With BLYP, we obtain for Te substituting for In in NaCl-type InP (1 out of 27) (remark: doubtful) a density of electronic states g(E) within roughly 0.4 eV on either side of the Fermi level of 0.417 states/eV per atom.
With HSE06 hybrid DFT, we obtain for Mg2Cd3S4Se (Imm2) a calculated band gap of 1.36 eV.
Calculations on AgCu (Cmmm) with PET-MAD-S 1.6 (machine-learned potential) (remark: without LO-TO splitting) yield a highest optical phonon frequency at Γ of 233 cm^-1.
Calculations on a neutral Mg vacancy (site 3 of 3) in Mg3CdZn2Se6 (Cm) (36-atom cell, from the pure elements) with PBEsol+D3(BJ) (remark: doubtful: it includes the strain energy of another functional's geometry) yield a formation enthalpy of 5.15 eV.
With DFT-LDA, we obtain for In substituting for Al in Mg3GaAlN4 (Cc) (1 in 4) (remark: doubtful: it includes the strain energy of another functional's geometry) an energy of substitution of 3.98 eV.
With GGA-PBEsol, we obtain for Rb2ZrBr3Cl3 (Fmm2) (remark: doubtful) a me* of 1.39 mₑ.
With r2SCAN meta-GGA, we obtain for a (10-10) film of La6In2Sb (about 8 Å thick (on the ordered crystal's own axes), with Zn for the outermost In) a calculated band gap of 0.00 eV.
Calculations on Re substituting for W in sanmartinite (WZnO4) (1 out of 4) with r²SCAN+D3(BJ)-ATM (remark: doubtful: differences from other cells or methods may come from unequal k-meshes, smearings or other settings) yield a largest single-site spin moment (m_max) of 0.447 μ_B.